Calculated properties

a-SiO2 slab with 4.1 surface OH per nm², (2,4-dimethylpentadienyl)(ethylcyclopentadienyl)ruthenium adsorbed on a full inhibitor layer of bis(dimethylamino)dimethylsilane (bound by SiMe2(NMe2)2 + H* → SiC4H12N* + C2H7N; 2.1 per nm²), supercell area of 1.45 nm² by transition-state theory on r2SCAN+rVV10 (remark: not checked against measurements; one patch of a glass that a learned potential made; the slab has a lower form; with estimated vibrations) -> Arrhenius activation energy of molecular desorption (250 °C) 0.69 eV, log10 of the prefactor of molecular desorption in s⁻¹ (250 °C) 18.9, log10 of the rate constant of molecular desorption in s⁻¹ (150 °C) 10.6, log10 of the rate constant of molecular desorption in s⁻¹ (250 °C) 12.2